1. Ga2O4Zn spinel: DFT (PBEsol) V/N 10 Å3/atom
2. tetragonal Al4AsBP4 (#82): PBEsol+D3(BJ) average electron effective mass 0.31 m_0
3. monoclinic Au2CdGeS3Se (#8): r2SCAN meta-GGA (remark: doubtful: two programs disagree under PBEsol) hole conductivity effective mass (directional harmonic mean) 0.454 m_0
4. tetragonal Cu2GaS4Ti (#82): r2SCAN meta-GGA enthalpy of formation -0.9 eV per atom
5. orthorhombic K3NbSe2Te2 (#42): PBEsol+D3(BJ) enthalpy of formation -0.9 eV per atom
6. rock-salt CaO (Fm-3m): GLLB-SC average electron effective mass 0.63 m_0 [measured: CaO (phase not stated): electron mass 0.5 m_e (700 K, Hall mobility)]
7. monoclinic PtS6Se2W3 (#12): rev-vdW-DF2 V/N 19 Å3/atom
8. monoclinic ordered Ta0.3Nb0.7 (#12), biaxially strained by +1% in the (010) plane: TASK theoretical bandgap energy 0.0 eV
9. trigonal Si2Te3 (#162), [1-100], [11-20] shear strain component = +0.75%: HSE06 hybrid DFT theoretical bandgap energy 0.0 eV [measured: unstrained Si2Te3 (P-31c): band gap 2.2 eV]
10. tetragonal AgCaFTe (#129), uniaxially strained by -0.5% along [001]: HSE06 hybrid DFT a 4.181 Å, lattice constant c 9.607 Å, D_calc 5.826 g/cc, average nearest-neighbor distance 2.654 Å, shortest Ca nearest-neighbour distance 2.416 Å, maximum distance from Ca to its first-shell neighbors 2.416 Å
11. trigonal Cu2O4ScY (#164): r2SCAN meta-GGA (remark: doubtful) hole conductivity effective mass (directional harmonic mean) 4.884 m_0
12. tetragonal O2TeY2 (#139), biaxially strained by +2% in the (110) plane, cell otherwise fixed: vdW-DF-cx (remark: doubtful) average electron effective mass 1.80 m_0